stannite-type Cu2HgGeS4
functional: r²SCAN+rVV10
enthalpy of formation: -0.38 eV per atom

tetragonal NaPrO2 (I41/amd)
functional: hybrid DFT (HSE06)
remark: 4f levels left out
calculated smallest direct gap: 4.80 eV

CaCdHf2O6 (R3)
functional: DFT (r2SCAN)
mean atomic volume: 13.3 Å³/atom

orthorhombic Pt3Sn2 (Pnma)
functional: DFT (r2SCAN)
mean atomic volume: 18.7 Å³/atom

monoclinic HgTeSe2 (C2/m)
functional: the study of doping limits (r²SCAN+rVV10, against HSE06's band edges)
n-type dopability limit below the conduction-band minimum (CBM): 0.34 eV
p-type doping limit above the VBM: -0.24 eV

monoclinic Ag2CdSiSe3S (Cm), Ni incorporated on the Si sublattice (NiSi)
functional: r²SCAN+rVV10, against HSE06's band edges
donor energy level below the bottom of the conduction band: 1.49 eV
acceptor charge transition level referenced to the VBM: 0.55 eV
distance of the deepest charge transition level from the closer band edge: 0.55 eV
peak emission energy Eem of the defect: 0.87 eV
classical carrier capture barrier ΔEb: 2.09 eV

cubic Ba3AlO (Pm-3m)
functional: DFT (r2SCAN)
net magnetization: 0.15 μB per atom

orthorhombic Co47Ga16Sb (Fmm2)
functional: DFT (r2SCAN)
mean atomic volume: 11.6 Å³/atom

TiTa6W5 (Immm), (123) surface
functional: DFT (r2SCAN)
work function φ: 4.82 eV

tetragonal In2TeSe2 (I41md)
functional: DFT (r2SCAN)
mean atomic volume: 35.3 Å³/atom

Rb2Zn5Sb4 (Cmcm)
functional: DFT (r2SCAN)
bulk modulus B: 38 GPa

triclinic Ba2PbO3(101) surface (P-1)
functional: DFT (r2SCAN)
surface energy γ: 0.35 J m-2

Sr4RuO6 (R-3c)
functional: r²SCAN (on a learned potential's structures, which DFT didn't relax again where its forces were small, with any size correction from that potential's own relaxations)
interstitial Cu migration barrier along the lowest-energy path: 0.821 eV

tetragonal Ba3PtO4 (I4/mmm)
functional: r²SCAN+rVV10
density ρ: 7.78 g cm⁻³
cohesive energy: 5.37 eV per atom

orthorhombic MnIrO4 (Cmmm)
functional: DFT (r2SCAN)
mean specific surface energy of the Wulff polyhedron: 1.51 J m-2
Wulff area fraction of the main facet family: 38 %
flatness of the Wulff polyhedron: 1.496
elongation of the equilibrium crystal shape: 1.09
equilibrium morphology sphericity: 0.89
formation energy of a 5 nm nanoparticle: -1.316 eV per atom

orthorhombic ZrSe5(041) surface (Cmcm)
functional: rev-vdW-DF2
surface energy γ: 0.26 J m-2

tetragonal Ni2PtCu (P4/mmm)
functional: DFT (r2SCAN)
mean atomic volume: 12.1 Å³/atom

hexagonal SrLaNi8B2(11-21) surface (P6/mmm), spin polarization neglected
functional: DFT-PBEsol
surface energy γ: 1.97 J m-2

triclinic Ba17CdCr12S36(010) surface (P1)
functional: DFT (r2SCAN)
surface energy γ: 0.67 J m-2

cubic Sc3ZnO (Pm-3m)
functional: r²SCAN+rVV10
density ρ: 4.41 g cm⁻³
energy above the convex hull of competing phases: -61 meV/atom
cohesive energy: 4.98 eV per atom
N(EF): 0.42 per eV per atom

triclinic Mg8Hg3BeSe12(011) surface (P1)
functional: DFT (r2SCAN)
surface energy γ: 0.53 J m-2

GaSiO3 (C2/c)
functional: DFT (r2SCAN)
remark: with most of the surface rearranged
mean specific surface energy of the Wulff polyhedron: 0.11 J m-2
Wulff area fraction of the main facet family: 56 %
flatness of the Wulff polyhedron: 2.43
elongation of the equilibrium crystal shape: 1.2
equilibrium morphology sphericity: 0.71
formation energy of a 5 nm nanoparticle: -2.309 eV per atom

Hf3ZrN (Cm), interstitial H
functional: DFT (r2SCAN)
binding energy of a single interstitial H atom: 0.86 eV
ΔV_rel(H_i): 1.5 Å^3
M_tot(host cell + one H atom) − M_tot(host cell): 0.00 Bohr magnetons

monoclinic CsAsSe3 (P21/c)
functional: r²SCAN+rVV10
mean atomic volume: 33.9 Å³/atom

alpha-Ge, substitutional Ga (GaGe)
functional: the study of a defect (r²SCAN, against HSE06's band edges)
formation energy of the defect with the Fermi level at mid-gap, under growth conditions that favour it: -0.20 eV

orthorhombic CuGeAsTe(010) surface (Pmn21)
functional: DFT (r2SCAN)
work function φ: 4.52 eV

monoclinic RbAg3S2 (C2/m)
functional: DD-r²SCANH with spin-orbit coupling
DD-r2SCANH minimum direct gap minus fundamental gap: 0.06 eV

rhombohedral Pr3Th5As8 (R-3m), interstitial S (S_i)
functional: r²SCAN+rVV10
remark: 4f moments left out
ΔV_rel(S_i): 22.8 Å^3
M_tot(host cell + one S atom) − M_tot(host cell): 0.00 Bohr magnetons

orthorhombic ZrSn2O6 (Pbcn)
functional: DFT (r2SCAN)
enthalpy of formation: -2.46 eV per atom

orthorhombic Sc4GaS2 (Cmcm)
functional: DFT (r2SCAN)
modulus of rigidity (G): 49 GPa
modulus of elasticity in tension: 125 GPa

NiRu11O48 (P1)
functional: r²SCAN+rVV10
bulk modulus B: 17 GPa

Sr2InRuO6 (P21/c)
functional: DFT (r2SCAN)
modulus of rigidity (G): 71 GPa
modulus of elasticity in tension: 185 GPa